PET-OMat-S (machine-learned potential) run on tetragonal Ta3HfC4 (P4/mmm, no. 123) finished: volume = 11.5 Å³/atom
GGA-PBEsol run on tetragonal Ru2GeSi (P4/mmm, no. 123) finished: lattice constant a = 2.950 Å, lattice constant c = 5.933 Å, density = 9.738 g/cm³, mean distance to the nearest neighbour = 2.545 Å